DFT results

| Crystal | Symmetry | System | Method | Remark | Result |
|---|---|---|---|---|---|
| HfZrNbNiSi4 | P1 | 2 + 2 superlattice | PBE | - | calculated energy band gap 0.00 eV |
| NbNBr | - | two-dimensional crystal, two layers, parallel, Br over Nb | PBE+D3(BJ) | - | density of states within about 0.2 eV of the Fermi energy 1.303 states/eV per atom; interlayer binding energy Eb of the two sheets 0.445 J/m² |
| Mg2Cu2SnSb | P-4m2 | 1 + 1 superlattice | SCAN | - | density of states within about 0.4 eV of the Fermi energy 0.241 states/eV per atom |
| tin diselenide (SnSe2) | - | two-dimensional crystal, two layers, parallel, Se over Sn | LDA | - | electron affinity 5.76 eV |
| defect chalcopyrite CdGa2S4 | I-4 | - | SevenNet-0 (machine-learned potential) | - | E_form -0.69 eV/atom |
| ordered GaP0.5Sb0.5 | R3m | - | PW91 | doubtful: it includes the strain energy of another functional's geometry | E_form -0.22 eV/atom |
| ordered Hf0.5Ti0.5Si0.5Ge0.5 | Pmmm | 1 + 1 superlattice | PBEsol | - | ρ_calc 8.297 g/cm³; ⟨dNN⟩ 2.631 Å; unit-cell edge length a 3.772 Å; cell length b 4.614 Å; unit cell dimension c 7.522 Å; Ge–neighbour distance averaged over the 12 closest atoms 2.874 Å |
| gallium(II) sulfide (GaS) | - | two-dimensional crystal, two layers, turned 180°, S over a hollow | HSE06+D3(BJ) | - | calculated energy band gap 2.85 eV |
| CoCuAl | P3m1 | - | LDA | doubtful: it includes the strain energy of another functional's geometry | E_form 0.00 eV/atom |
| Mg6O4SeS | P-3m1 | 1 + 1 superlattice | SCAN | - | density of states within about 0.4 eV of the Fermi energy 0.038 states/eV per atom |
| ordered BaTe0.5Se0.5 | P4/nmm | 2 + 2 superlattice | PBEsol | doubtful | electron effective mass m* 0.35 m0 |
| CoNiTe4 | P-3m1 | 2 + 2 superlattice | MACE-MPA-0 (machine-learned potential) | - | E_form -0.25 eV/atom |